{"formula": "CH2CHCCH on the (10-15) surface of ruthenium", "xc": "detailed balance with unit sticking on r2SCAN+rVV10//rev-vdW-DF2", "remark": "the same calculation in rev-vdW-DF2 missed its lab check on binding energies", "common logarithm of the desorption rate coefficient k_des in s⁻¹ at 200 °C": -29.9, "common logarithm of the desorption rate coefficient k_des in s⁻¹ at 300 °C": -21.4, "common logarithm of the desorption rate coefficient k_des in s⁻¹ at 400 °C": -15.4}
{"formula": "SiI2 on the (111) surface of molybdenum", "xc": "detailed balance with unit sticking on optB88-vdW//rev-vdW-DF2", "remark": "the same calculation in rev-vdW-DF2 missed its lab check on binding energies", "common logarithm of the desorption rate coefficient k_des in s⁻¹ at 200 °C": -25.3, "common logarithm of the desorption rate coefficient k_des in s⁻¹ at 300 °C": -18.0, "common logarithm of the desorption rate coefficient k_des in s⁻¹ at 400 °C": -12.8}